Computed values

At the DFT-r2SCAN level, monoclinic barium bromate (space group C2/c) (at 300 K) shows a phonon frequency below which 50% of the heat is carried of 36 1/cm and a phonon frequency below which 90% of the heat is carried of 114 1/cm.
According to r2SCAN+rVV10, hexagonal ZnBaOTe (space group P63mc) (at 300 K) has a phonon frequency below which 50% of the heat is carried of 44 1/cm and a phonon frequency below which 90% of the heat is carried of 105 1/cm.
At the DFT-r2SCAN level, Li2BaSiS4 (space group I-42m) (at 600 K) shows a phonon frequency below which 50% of the heat is carried of 48 1/cm and a phonon frequency below which 90% of the heat is carried of 142 1/cm.
At the DFT-r2SCAN level, Cu2MnGeSe4 (space group Pmn21) (at 300 K) shows a phonon frequency below which 50% of the heat is carried of 29 1/cm and a phonon frequency below which 90% of the heat is carried of 76 1/cm.
At the r2SCAN+U level, rhombohedral MoSiP3O11 (space group R-3c) (at 300 K) shows a phonon frequency below which 50% of the heat is carried of 46 1/cm and a phonon frequency below which 90% of the heat is carried of 136 1/cm.
According to DFT-r2SCAN, hexagonal AlYCO (space group P63mc) (at 600 K) has a phonon frequency below which 50% of the heat is carried of 97 1/cm and a phonon frequency below which 90% of the heat is carried of 256 1/cm.
According to DFT-r2SCAN, Sm2O2S (space group P-3m1) (at 300 K) has a phonon frequency below which 50% of the heat is carried of 68 1/cm and a phonon frequency below which 90% of the heat is carried of 142 1/cm.
According to DFT-r2SCAN, TlBS2 (space group R-3m) (at 600 K) has a phonon frequency below which 50% of the heat is carried of 113 1/cm and a phonon frequency below which 90% of the heat is carried of 325 1/cm.
According to r2SCAN+rVV10, Ge2TeSe (space group R3m) (at 300 K) has a phonon frequency below which 50% of the heat is carried of 49 1/cm and a phonon frequency below which 90% of the heat is carried of 86 1/cm.
According to r2SCAN+rVV10, MnPt3O8 (space group R-3m) (at 600 K) has a phonon frequency below which 50% of the heat is carried of 86 1/cm and a phonon frequency below which 90% of the heat is carried of 184 1/cm.
According to DFT-r2SCAN, GaTa2C MAX phase (at 600 K) has a phonon frequency below which 50% of the heat is carried of 96 1/cm and a phonon frequency below which 90% of the heat is carried of 162 1/cm.
According to r2SCAN+rVV10, Mg2Ga2Se5 (space group P-3m1) (at 300 K) has a phonon frequency below which 50% of the heat is carried of 55 1/cm and a phonon frequency below which 90% of the heat is carried of 100 1/cm.
According to r2SCAN+rVV10, monoclinic Yb2TbPrS6 (space group P21/m) (at 300 K) has a phonon frequency below which 50% of the heat is carried of 44 1/cm and a phonon frequency below which 90% of the heat is carried of 98 1/cm.
At the r2SCAN+U level, monoclinic Ni5Ca6O15 (space group P21) (at 300 K) shows a phonon frequency below which 50% of the heat is carried of 61 1/cm and a phonon frequency below which 90% of the heat is carried of 156 1/cm.
At the r2SCAN+rVV10 level, CdS (space group R3m) (at 300 K) shows a phonon frequency below which 50% of the heat is carried of 36 1/cm and a phonon frequency below which 90% of the heat is carried of 75 1/cm.
According to DFT-r2SCAN, tetragonal yttrium thiophosphate (space group I41/acd) (at 300 K) has a phonon frequency below which 50% of the heat is carried of 34 1/cm and a phonon frequency below which 90% of the heat is carried of 71 1/cm.
At the DFT-r2SCAN level, tetragonal MgCu2SiS4 (space group I-42m) (at 300 K) shows a phonon frequency below which 50% of the heat is carried of 40 1/cm and a phonon frequency below which 90% of the heat is carried of 108 1/cm.
At the r2SCAN+U level, rhombohedral PtNiO3 (space group R-3) (at 300 K) shows a phonon frequency below which 50% of the heat is carried of 78 1/cm and a phonon frequency below which 90% of the heat is carried of 133 1/cm.
According to r2SCAN+U, Mg6ZnVO8 (space group P4/mmm) (at 300 K) has a phonon frequency below which 50% of the heat is carried of 75 1/cm and a phonon frequency below which 90% of the heat is carried of 296 1/cm.
According to r2SCAN+rVV10, monoclinic CaBa5Te6 (space group C2/m) (at 300 K) has a phonon frequency below which 50% of the heat is carried of 37 1/cm and a phonon frequency below which 90% of the heat is carried of 74 1/cm.
At the DFT-r2SCAN level, tetragonal Cr5B3 (space group I4/mcm) (at 300 K) shows a phonon frequency below which 50% of the heat is carried of 150 1/cm and a phonon frequency below which 90% of the heat is carried of 210 1/cm.
At the DFT-r2SCAN level, MnSc2Se2S2 (space group Cm) (at 300 K) shows a phonon frequency below which 50% of the heat is carried of 56 1/cm and a phonon frequency below which 90% of the heat is carried of 166 1/cm.
At the DFT-r2SCAN level, monoclinic lithium holmium tetraphosphate (space group C2/c) (at 600 K) shows a phonon frequency below which 50% of the heat is carried of 57 1/cm and a phonon frequency below which 90% of the heat is carried of 534 1/cm.
According to r2SCAN+rVV10, rhombohedral magnesium thioaluminate (space group R-3m) (at 600 K) has a phonon frequency below which 50% of the heat is carried of 90 1/cm and a phonon frequency below which 90% of the heat is carried of 175 1/cm.